Computed values

| compound | space group | case | theory | remark | result |
|---|---|---|---|---|---|
| chalcopyrite Ga<sub>2</sub>SbAs | - | - | r2SCAN | - | density 5.442 g/cm³; mean distance to the nearest neighbour 2.514 Å; lattice constant a 5.905 Å; lattice constant c 11.77 Å; mean distance from the As site to its 4 nearest neighbours 2.472 Å |
| Cd2SiGePAs3 | P1 | on the lattice of Zn2SiGePAs3 | PET-OMat-S (machine-learned potential) | without LO-TO splitting | highest zone-center phonon frequency 484 cm⁻¹ |